At the r2SCAN+rVV10 with PBEsol's Born charges and ε∞ level, an anatase TiO2 supercell of 16 formula units with 1 Y and 1 P substituting for Ti (lowest-energy arrangement found, stress-free, space group Pm, axes of the ideal anatase cell with a ≤ b, single domain at 0 K, clamped strain) (remark: this method missed its lab check; the cell is polar, so this may be a frozen ferroelectric's response) shows a static relative permittivity ε_r (lowest principal value) of 23.0, a principal static dielectric constant ε_2 (ε_1 ≤ ε_2 ≤ ε_3) of 52.2 and a maximum principal static relative permittivity of 90.3.
According to GGA-PBEsol, rutile TiO2 with 2 Ti replaced by In and 1 by W in a supercell of 16 formula units (most stable of the configurations considered, sp. gr. P1, a ≤ b (ideal rutile axes), single domain at 0 K, cell fixed at its stress-free shape and volume) (remark: the same calculation in r2SCAN+rVV10 missed its lab check; the rutile cell can't hold a distortion that may lower it; the cell is polar, so this may be a frozen ferroelectric's response; undoped rutile TiO2 comes out much too soft) has a static relative permittivity ε_r (lowest principal value) of 57.1, a principal static dielectric constant ε_2 (ε_1 ≤ ε_2 ≤ ε_3) of 143 and a maximum principal static relative permittivity of 256.
At the GGA-PBEsol level, perovskite BaTiO3:In,F (1 In_Ti + 1 F_O per 8 f.u.) (lowest-energy config. found, stress = 0, SG P1, pseudocubic a ≤ b ≤ c, single domain, 0 K, const. strain) (remark: the same calculation in r2SCAN+rVV10 missed its lab check; the cell is polar, so this may be a frozen ferroelectric's response) shows a static relative permittivity ε_r (lowest principal value) of 28.3, a principal static dielectric constant ε_2 (ε_1 ≤ ε_2 ≤ ε_3) of 38.2 and a maximum principal static relative permittivity of 50.8.
According to GGA-PBEsol, a superlattice of alternating rutile TiO2 and HfO2 layers in the (101) orientation (3 and 1 cation planes in turn, stress-free, space group Pc, the ideal rutile cell's axes, single domain at 0 K and fixed strain) (remark: the same calculation in r2SCAN+rVV10 missed its lab check; the rutile cell can't hold a distortion that may lower it; functionals disagree on whether it's polar; the cell is polar, so this may be a frozen ferroelectric's response; undoped rutile TiO2 comes out much too soft) has a static relative permittivity ε_r (lowest principal value) of 107, a principal static dielectric constant ε_2 (ε_1 ≤ ε_2 ≤ ε_3) of 149 and a maximum principal static relative permittivity of 178.
According to GGA-PBEsol, a rutile cell of 8 TiO2 formula units with substitution of 1 Er for Ti and 1 F for O (lowest-energy ordering found, stress-free Cm structure, ideal rutile setting with a ≤ b, clamped single-domain response at 0 K) (remark: the same calculation in r2SCAN+rVV10 missed its lab check; functionals disagree on how polar it is; undoped rutile TiO2 comes out much too soft) has a static relative permittivity ε_r (lowest principal value) of 29.0 and a principal static dielectric constant ε_2 (ε_1 ≤ ε_2 ≤ ε_3) of 65.7.
According to GGA-PBEsol, rutile TiO2 with 1 La for Ti and 1 interstitial Li in 16 formula units (lowest arrangement found, stress-free, space group P1, the ideal rutile cell's axes a ≤ b, single domain at 0 K and fixed strain) (remark: the same calculation in r2SCAN+rVV10 missed its lab check; the rutile cell is partly reconstructed; the rutile cell can't hold a distortion that may lower it; a very soft mode makes the permittivity uncertain along one axis; the cell is polar, so this may be a frozen ferroelectric's response; undoped rutile TiO2 comes out much too soft) has a static relative permittivity ε_r (lowest principal value) of 97.7, a principal static dielectric constant ε_2 (ε_1 ≤ ε_2 ≤ ε_3) of 151 and a maximum principal static relative permittivity of 550.
According to r2SCAN+rVV10 with PBEsol's Born charges and ε∞, rutile TiO2 with 2 W_Ti + 1 V_Ti per 16 f.u. (lowest arrangement found, stress-free, space group Fmmm, the ideal rutile cell's axes a ≤ b, single domain at 0 K and fixed strain) (remark: this method missed its lab check; functionals disagree on whether it's polar; undoped rutile TiO2 comes out much too soft) has a static relative permittivity ε_r (lowest principal value) of 183, a principal static dielectric constant ε_2 (ε_1 ≤ ε_2 ≤ ε_3) of 201 and a maximum principal static relative permittivity of 391.